Within rev-vdW-DF2, ZrMoSiGe (Pmmm) (at 6 GPa) is found to have a DOS near E_F (about ±0.2 eV) of 0.553 states/eV per atom and a ⟨v_F⟩ of 5.482 10⁵ m/s.